Formula & Symmetry & Case & Theory & Remark & Formation energy E_f [eV] \\
\hline
AlInTi₆C₂ & #123 & neutral Ti monovacancy (site 3 of 3), 30-atom supercell, elemental reference states & GGA-PBEsol & - & 3.34 \\
Zn₃CdMg₂O₆ & #146 & neutral Zn monovacancy, 24-atom supercell, elemental reference states & r²SCAN & doubtful: it includes the strain energy of another functional's geometry & 6.18 \\
ordered Hf₀.₂₅Zr₀.₇₅O₂ & #25 & neutral O monovacancy (site 1 of 6), 24-atom supercell, elemental reference states & LDA & - & 6.44 \\
NaCuSe & P4/nmm & neutral Cu vacancy, 24-atom cell, from the pure elements & GGA-PBEsol & - & -0.07 \\